Computed values

PBEsol predicts that KFeF6 (R-3, No. 148) (remark: doubtful) has a reciprocal of the direction-averaged inverse hole effective mass of 4.816 m_0.
r2SCAN gives ZrNb (Pmm2, No. 25) a density of states within about 0.2 eV of the Fermi energy of 1.562 states/eV per atom.
M06-HF predicts that InGa2TeSe2 (P3m1, No. 156) (at 0.5 GPa) has a calculated E_g^dir of 5.470 eV.
r2SCAN gives Sr2NiO3I (P4/nmm, No. 129) a total magnetic moment per atom of 0.2 μB per atom.
HSE06+BSE predicts that BaCaAl4O8 (Pm, No. 6) (-2.25% biaxial strain in the (100) plane, other dimensions held) has an electron–hole binding energy of the lowest direct excitonic state of 0.838 eV, an optical gap (lowest bright exciton) of 5.477 eV, a spectral reflectance at 589 nm of 9.466 % and an index of refraction at 589 nm of 1.889.
PBEsol predicts that a sheet of CdBr2 (-1% uniaxial strain in its plane, at right angles to a shortest lattice vector) has a VBM depth below vacuum of 7.1 eV.
TM gives Ca2Pd3AgGa4 (P-4m2, No. 115) a density of states within about 0.2 eV of the Fermi energy of 0.537 states/eV per atom.
r2SCAN predicts that Ag4Ge2S4TeSe (Cm, No. 8) (-1% biaxial strain in the (001) plane) has a total energy per atom referenced to zero strain of 1.181 meV/atom and an average in-plane stress (σ_xx + σ_yy)/2 (tensile > 0) of -0.754 GPa.
HSE06 predicts that Ca2Co2N3 (C2/m) (at 20 GPa) (remark: doubtful: a missing or small moment may come from starting with too little spin, or none) has a largest local magnetic moment (spin contribution) of 0.000 Bohr magnetons.
PBEsol predicts that Cr4SnS8 (F-43m) (spins parallel) has an average volume per atom of 19 Å³ per atom.
HLE17 gives Ba3MnSb2O6 (P-3m1) (at 6 GPa) a density of states within about 0.4 eV of the Fermi energy of 0.203 states/eV per atom, a spin polarization P close to the Fermi level of 16.56 % and a largest local magnetic moment (spin contribution) of 4.506 Bohr magnetons.
MACE-MPA-0 (machine-learned potential) predicts that Y3Lu3Ta2O14 (C2, No. 5) (+2.4% shear strain between [010] and [001]) has a total energy per atom referenced to zero strain of 2.305 meV/atom and a shear stress of 2.315 GPa.
HSE06 predicts that Y2TaN3O (Immm, No. 71) has a lowest zone-center optical phonon frequency (negative if imaginary) of -237.1 1/cm.
SevenNet-l3i5 (machine-learned potential) predicts that Na4TaNb3N8 (P-4, No. 81) has a c44 of 38.67 GPa, a Poisson's ratio (Voigt–Reuss–Hill average) of 0.306, an aggregate compressional wave velocity V_P of 5.083 km/s, a S-wave velocity of the polycrystalline material of 2.688 km/s and a Debye temperature derived from elastic moduli of 353.2 K.
PBEsol gives MoIr2Co (Cmcm, No. 63) (+1.5% biaxial strain in the (001) plane) an average volume per atom of 14 Å³ per atom.
r2SCAN predicts that Ir6ZnAl5 (Cmmm, No. 65) has an enthalpy of formation of -1.0 eV/atom.